First-principles data

With r2SCAN+rVV10, we obtain for BeAl2Se4 (Pmn21) a compression modulus of 49 GPa. Calculations on CaGeN2 (#92) with r2SCAN (remark: without LO-TO splitting) yield a highest-frequency Γ mode without LO–TO splitting of 804 cm-1.